Simulation summary

Calculations on the Sb-on-Si substitution with 1 Ni and 3 Si neighbours in the film of the a-Ni$_{0.50}$Si$_{0.50}$-on-Si contact (site 1, sample 3) with r2SCAN (VASP, relaxed) yield a segregation energy E$_{seg}$ from the bulk of -0.774 eV, a change in electron barrier height (ΔΦ$_{B}$,n) of -0.176 eV and a V$_{doped}$ − V$_{undoped}$ of 8.25 Å3.
With HSE06 + spin-orbit coupling, we obtain for substitutional As on Si site 2 of plane 4, with 4 Si nearest neighbors, in sample 11 of an amorphous Ti$_{0.50}$Si$_{0.50}$ contact to Si a segregation energy E$_{seg}$ from the bulk of -0.49 eV and a change in electron barrier height (ΔΦ$_{B}$,n) of -0.479 eV.
With HSE06 (VASP, unrelaxed), we obtain for substitutional S on Si site 1 of plane 1, with 4 Si nearest neighbors, in sample 1 of an amorphous Pt$_{0.50}$Si$_{0.50}$ contact to Si a segregation energy E$_{seg}$ from the bulk of -1.34 eV and a change in electron barrier height (ΔΦ$_{B}$,n) of -0.651 eV.
With r2SCAN (VASP, relaxed), we obtain for B for Si in plane 5 (site 1, with 4 Si as neighbours) at a contact of amorphous Ti0.50Si0.50 on Si, sample 2 a segregation energy E$_{seg}$ from the bulk of -0.602 eV, a change in electron barrier height (ΔΦ$_{B}$,n) of 0.823 eV and a V$_{doped}$ − V$_{undoped}$ of -11.8 Å3.
Calculations on Sn for Ge in plane 5 (site 8, with 1 Ge and 3 Si as neighbours) at a contact of amorphous Ti0.50(Si,Ge)0.50 on Si0.5Ge0.5, wide sample 2 with r2SCAN (our DFT code, on VASP's structure) yield a segregation energy E$_{seg}$ from the bulk of -0.0547 eV and a change in electron barrier height (ΔΦ$_{B}$,n) of -0.00521 eV.
Calculations on substitutional Al on Si site 4 of plane 3, with 4 Si nearest neighbors, in sample 2 of an amorphous Ti$_{0.33}$Si$_{0.67}$ contact to Si with r2SCAN (VASP, relaxed) yield a segregation energy E$_{seg}$ from the bulk of -0.662 eV, a change in electron barrier height (ΔΦ$_{B}$,n) of 0.516 eV and a V$_{doped}$ − V$_{undoped}$ of -1.05 Å3.
With HSE06 + spin-orbit coupling, we obtain for the Se_Si impurity at film site 14 in wide sample 6 of the Si/a-Ti$_{0.50}$Si$_{0.50}$ interface (local coordination 5 Ti + 2 Si) a segregation energy E$_{seg}$ from the bulk of -1.85 eV and a change in electron barrier height (ΔΦ$_{B}$,n) of 0.034 eV.
With r2SCAN (our DFT code, on VASP's structure), we obtain for S for Si in plane 4 (site 6, with 4 Si as neighbours) at a contact of amorphous Ti0.50Si0.50 on Si, wide sample 8 a segregation energy E$_{seg}$ from the bulk of -1.38 eV and a change in electron barrier height (ΔΦ$_{B}$,n) of -0.428 eV.
With PET-MAD (a learned potential, unrelaxed), we obtain for B for Si in plane 5 (site 1, with 1 Ge and 3 Si as neighbours) at a contact of amorphous Ti0.33(Si,Ge)0.67 on Si0.5Ge0.5, sample 4 a segregation energy E$_{seg}$ from the bulk of -0.063 eV.
With r2SCAN (our DFT code, unrelaxed), we obtain for B substituting for Si in atomic layer 1 of the interface between amorphous Co$_{0.50}$Si$_{0.50}$ and Si (site 2, coordinated by 3 Co and 4 Si, sample 1) a segregation energy E$_{seg}$ from the bulk of -0.472 eV and a change in electron barrier height (ΔΦ$_{B}$,n) of -0.00834 eV.
With HSE06 + spin-orbit coupling, we obtain for Sb substituting for Si in atomic layer 2 of the interface between amorphous Ti$_{0.50}$Si$_{0.50}$ and Si (site 4, coordinated by 3 Ti and 3 Si, sample 14) a segregation energy E$_{seg}$ from the bulk of -0.704 eV and a change in electron barrier height (ΔΦ$_{B}$,n) of -0.154 eV.
With r2SCAN (VASP, relaxed), we obtain for sample 3 of the junction between amorphous Ti$_{0.33}$Si$_{0.67}$ and the underlying Si with one Sn atom in an interstice of the film (site 2, coordination shell of 2 Ti and 6 Si) a segregation energy E$_{seg}$ from the bulk of 0.708 eV, a change in electron barrier height (ΔΦ$_{B}$,n) of -0.122 eV and a V$_{doped}$ − V$_{undoped}$ of 15.9 Å3.
Calculations on In for Si in plane 2 (site 4, with 1 Ti and 4 Si as neighbours) at a contact of amorphous Ti0.50Si0.50 on Si, sample 4 with r2SCAN (VASP, relaxed, spin orbit: False) yield a segregation energy E$_{seg}$ from the bulk of -1.04 eV, a change in electron barrier height (ΔΦ$_{B}$,n) of 0.205 eV and a V$_{doped}$ − V$_{undoped}$ of 4.51 Å3.
Calculations on S replacing Ge at site 1 of an amorphous Ti$_{0.50}$(Si,Ge)0.50 film in contact with Si$_{0.5}$Ge$_{0.5}$ (sample 21, coordination: 3 Ti, 1 Ge, 3 Si) with r2SCAN (VASP, relaxed) yield a segregation energy E$_{seg}$ from the bulk of -2.45 eV, a change in electron barrier height (ΔΦ$_{B}$,n) of 0.106 eV and a V$_{doped}$ − V$_{undoped}$ of 8.04 Å3.
Calculations on Se for Ge in plane 5 (site 3, with 1 Ge and 3 Si as neighbours) at a contact of amorphous Ti0.50(Si,Ge)0.50 on Si0.5Ge0.5, sample 4 with HSE06 + spin-orbit coupling yield a segregation energy E$_{seg}$ from the bulk of -0.451 eV and a change in electron barrier height (ΔΦ$_{B}$,n) of -0.602 eV.
With PET-MAD (a learned potential, unrelaxed), we obtain for the Ge-site Sb impurity in an a-Ti$_{0.33}$(Si,Ge)0.67 film contacting Si$_{0.5}$Ge$_{0.5}$ (site 3 of sample 1, coordination shell of 2 Ti and 3 Ge) a segregation energy E$_{seg}$ from the bulk of -0.866 eV.
With HSE06 + spin-orbit coupling (our DFT code), we obtain for silicon contacted by amorphous Ti$_{0.50}$Si$_{0.50}$ (wide sample 1) with P in place of Si at site 8 of plane 5 (4 neighboring Si atoms) a segregation energy E$_{seg}$ from the bulk of -0.304 eV and a change in electron barrier height (ΔΦ$_{B}$,n) of -0.440 eV.
With PET-MAD (a learned potential, unrelaxed), we obtain for P at film void site 1 (neighbors Ti ×1, Ge ×2, Si ×4) in a-Ti$_{0.50}$(Si,Ge)0.50/Si$_{0.5}$Ge$_{0.5}$ contact stack sample #14 a segregation energy E$_{seg}$ from the bulk of 3.11 eV.
Calculations on the As-doped a-Ti$_{0.33}$(Si,Ge)0.67/Si$_{0.5}$Ge$_{0.5}$ contact (sample 3, dopant on Ge site 3 in plane 3, with 3 Ge and 1 Si neighbors) with r2SCAN (VASP, relaxed) yield a segregation energy E$_{seg}$ from the bulk of -0.317 eV, a change in electron barrier height (ΔΦ$_{B}$,n) of -0.755 eV and a V$_{doped}$ − V$_{undoped}$ of 0.135 Å3.
Calculations on sample 3 of the junction between amorphous Pt$_{0.50}$Si$_{0.50}$ and the underlying Si with one P atom in an interstice of the film (site 3, coordination shell of 5 Pt and 3 Si) with r2SCAN (VASP, unrelaxed) yield a segregation energy E$_{seg}$ from the bulk of 2.36 eV and a change in electron barrier height (ΔΦ$_{B}$,n) of -0.0282 eV.
With r2SCAN (VASP, relaxed, force limit: 0.01), we obtain for the Ga-doped a-Ti$_{0.50}$(Si,Ge)0.50/Si$_{0.5}$Ge$_{0.5}$ contact (sample 1, dopant on Ge site 3 in plane 4, with 2 Ge and 2 Si neighbors) a segregation energy E$_{seg}$ from the bulk of -0.268 eV, a change in electron barrier height (ΔΦ$_{B}$,n) of 0.789 eV and a V$_{doped}$ − V$_{undoped}$ of -1.29 Å3.
Calculations on substitutional Se on Si site 1 of plane 4, with 4 Si nearest neighbors, in sample 3 of an amorphous Pt$_{0.50}$Si$_{0.50}$ contact to Si with PET-MAD (a learned potential, unrelaxed) yield a segregation energy E$_{seg}$ from the bulk of -0.159 eV.
Calculations on In for Ge in plane 2 (site 4, with 2 Ge and 2 Si as neighbours) at a contact of amorphous Ti0.33(Si,Ge)0.67 on Si0.5Ge0.5, sample 3 with r2SCAN (our DFT code, unrelaxed, spin orbit: False) yield a segregation energy E$_{seg}$ from the bulk of -0.611 eV and a change in electron barrier height (ΔΦ$_{B}$,n) of 0.542 eV.
Calculations on substitutional Ga on Si site 3 of plane 5, with 4 Si nearest neighbors, in sample 8 of an amorphous Ti$_{0.50}$Si$_{0.50}$ contact to Si with r2SCAN (VASP, relaxed) yield a segregation energy E$_{seg}$ from the bulk of -0.224 eV, a change in electron barrier height (ΔΦ$_{B}$,n) of 1.09 eV and a V$_{doped}$ − V$_{undoped}$ of 0.552 Å3.